crystal  space group  functional  remark  enthalpy of mixing ΔH<sub>mix</sub> from the C2 end members Cu<sub>2</sub>ZnGeS<sub>2</sub>Te<sub>2</sub> and Cu<sub>2</sub>ZnGeS<sub>2</sub>Se<sub>2</sub> [meV per atom]
Cu<sub>4</sub>Zn<sub>2</sub>Ge<sub>2</sub>S<sub>4</sub>Te<sub>3</sub>Se  P1  HISS+SOC  doubtful: it includes the strain energy of another functional's geometry  6.959
Cu<sub>4</sub>Zn<sub>2</sub>Ge<sub>2</sub>S<sub>4</sub>TeSe<sub>3</sub>  P1  HISS+SOC  doubtful: it includes the strain energy of another functional's geometry  7.111
Cu₂ZnGeS₂TeSe  No. 1  HSE06 hybrid DFT  -  7.154